First-principles data

BeO (Pnnm), temperature: 300, bands: hse06, carriers: holes, doping: 19
functional: strained cells' stresses (r2SCAN)
longitudinal modulus, as AMSET was given it: 432 GPa

TlCuHfSe$_{3}$ (Cmcm)
functional: hybrid DFT (HSE06)
calculated least direct gap: 1.28 eV